With TASK, we obtain for Al4Te3S (space group Cm) a CBM effective mass of 0.54 m₀.